crystal	case	functional	remark	energy of the transition state less that on the clean surface, both relative to the gas [eV]
reaction Ir(EtCp)(chd)* → Ir(cyclo[C(CHCH3)CHCHCHCH])(chd)* + H* on Ir(211) precovered with 7.7 NH per nm²	1.82 nm² cell, chd: 1,3-cyclohexadiene	rev-vdW-DF2	this method missed its lab check on clean surfaces' barriers; it binds differently on the clean surface; the clean surface's value is doubtful	3.75
Ru(PF3)5* dissociation into Ru(PF3)4* and PF3* on O-precovered Ru(0001) (5.0 O/nm²)	A = 1.59 nm²	r2SCAN+rVV10//rev-vdW-DF2	the same calculation in rev-vdW-DF2 missed its lab check on clean surfaces' barriers; the barrier may be too high, as the path starts above the reactants' lowest state; the clean surface's value is doubtful; further bonds break past the saddle	1.10